Computed values

Calculations on TlBaScBr6 (P21) with r2SCAN+rVV10 yield a pressure dependence of the mean index of refraction d⟨n⟩/dP of 56.55 10⁻³ per GPa, a highest photoelastic stress coefficient of 18.32 per TPa, a maximum M<sub>2</sub> (longitudinal acoustic mode) of 126.6 10⁻¹⁵ s³/kg and a highest value of the Brillouin figure n⁷p²/(ρv) of 851.9 10⁻⁹ m² s/kg.
Calculations on the K-Au compound K<sub>2</sub>Au (I4/mcm) with DFT (r2SCAN) yield a formation energy per atom of -0.20 eV per atom.